Calculated properties

Within r2SCAN, AgH$_6$LiNaRh (F$\bar{4}$3m) (remark: doubtful: the cell and its end members may not have kept one structure) is found to have an alloy formation enthalpy from the Fm$\bar{3}$m parent compounds Na$_2$LiRhH$_6$ and Ag$_2$LiRhH$_6$ of -7.461 meV per atom.